According to DFT (LDA), monoclinic Ba₄Cu₈Te₃Se₅ (Pm, monoclinic) (remark: doubtful: it includes the strain energy of another functional's geometry) has an energy of mixing ΔE_mix (reference states: BaCu₂Te₂ and BaCu₂Se₂, both in space group Pnma) of 20.11 meV per atom.